Computed values

an adlayer of CO on Si-terminated HfSi(210) (axes b < c < a), 1.07 nm² cell by rev-vdW-DF2 (remark: a forced packing, past saturation) → work function (15.0 per nm²) 6.36 eV, mean Bader charge per adsorbate (15.0 per nm²) -0.38 e
bare GaAs(110), C atom (bonded to 2 H, O and C) of intact adsorbed EtOH, coverage 0.74 per nm² by PBEsol ΔSCF on r2SCAN+rVV10 geometries (remark: its lab check passed, but had no case like this; less sure, as electrons probably drifted into a level that the hole pulls down) → core-level C 1s binding energy (from the vacuum level of the adsorbate-free surface, calibrated to one measured line) 291.85 eV
decomposition of surface-bound CH$_{2}$CHCHCH to surface-bound CH$_{2}$CHCCH and hydrogen adatom on Ru(10$\bar{1}$5) by rev-vdW-DF2 (remark: not checked against measurements) → reaction energy (each species adsorbed separately) -0.44 eV
dissociation of adsorbed MoOCl$_{4}$ into adsorbed MoOCl$_{3}$ and Cl on Cl-precovered Mo(110) (8.0 Cl atoms per nm²), supercell area of 1.12 nm² by harmonic transition-state theory on r2SCAN+rVV10//rev-vdW-DF2 (remark: the same calculation in rev-vdW-DF2 missed its lab check on clean surfaces' barriers; the layer rearranges into a higher form than its reference, and a lower one may exist; any barrier to entering the layer is left out; only an estimate, as no saddle converged; may be too fast, as any rise to the separated fragments isn't counted) → log10 of the reaction probability per collision from the gas (300 °C, if the layer doesn't block it) 0.0
GeO$_{2}$ glass, reaction Ge-O + HF → Ge-F + H-O of one molecule with one Ge-O bond, at one 1.77 Å bond picked for a low product, with the attacked Ge bonded to 4 O, and the leaving O to 2 Ge at an angle of 114° to the bond, at the transition state by r2SCAN+rVV10 (remark: a learned potential made the glass) → Bader charge of the attacked Ge 2.54 e, Bader charge of the leaving O -1.22 e, Bader charge of the molecule's F -0.74 e, Bader charge of the transferred H 0.69 e
C-covered θ-CuAl$_{2}$(001) surface with Al termination (atomic C adlayer), supercell area of 1.46 nm² by rev-vdW-DF2 (remark: the surface itself rearranges) → work function (8.2 per nm²) 4.10 eV, mean Bader charge per adsorbate (8.2 per nm²) -2.66 e, work function (10.9 per nm²) 4.33 eV, mean Bader charge per adsorbate (10.9 per nm²) -2.53 e
amorphous oxide of In and Ga in the atomic ratio 1:1, O atom (bonded to 2 In and 2 Ga; to 1 In and 2 Ga without the defect; 2.96 Å from the defect) at an O vacancy (charge 0; the missing O was bonded to 3 In; nearest metals In at 1.7 Å, In at 1.9 Å, In at 2.6 Å, Ga at 3.4 Å and Ga at 3.5 Å) by r2SCAN (remark: such values missed their lab check; a learned potential made the glass) → quadrupole coupling C_Q of ¹⁷O -2.84 MHz, field-gradient asymmetry η 0.68
the gas-phase dissociative electron attachment e⁻ + GeCl2(NH2) → GeCl2⁻ + NH2 by r2SCAN-D4//ωB97X-D3(BJ) (remark: not checked against measurements) → thermochemical threshold energy at 0 K 0.15 eV
gas-phase reaction InI3 + H2S → InI2(SH) + HI by r2SCAN-D4//PBE0-D3(BJ) (remark: not checked against measurements; the saddle lies below the separated products; the barrier from the reactants' complex may be much higher) → activation enthalpy at 298 K (one step, from separated reactants) 23.2 kJ/mol
beta-Ga$_{2}$O$_{3}$ (C2/m) containing 3.2×10²¹ thallium atoms per cubic centimeter in place of 8.33% of its gallium atoms, periodic array of neutral dopants, site beside 6 O, at the undoped r2SCAN lattice, site symmetry m by r2SCAN (remark: not checked against measurements) → mean nearest-neighbor distance of Tl 2.206 Å, shortest nearest-neighbor distance of Tl 2.122 Å, longest nearest-neighbor distance of Tl 2.294 Å, displacement of Tl from the lattice site 0.20 Å, mean nearest-neighbor distance of the replaced atom in the undoped host 1.998 Å, mean linear lattice strain if the cell were freed 1.229 %
gaseous Ti(OMe)2⁻, doublet, anion of: dimethoxotitanium by ωB97M-V//ωB97X-D3(BJ) → electronic energy of the quartet relative to the doublet 0.70 eV
uncovered (111) face of CoSi$_{2}$ with a terminal silicon–cobalt–silicon trilayer, Zn atom (in C2H5Zn; bonded to C, and to 3 Si and 2 Co of the surface) of reacted ZnEt2 (split into C2H5Zn (on Co and Si) and C2H5 (on Si)), 0.91 nm⁻² coverage by PBEsol ΔSCF on r2SCAN+rVV10 geometries (remark: its lab check passed, but had no case like this; its calibration, in a metal, may not carry over; other products may be lower) → core-level Zn 2p3/2 binding energy (from the Fermi level, calibrated to one measured line) 1020.92 eV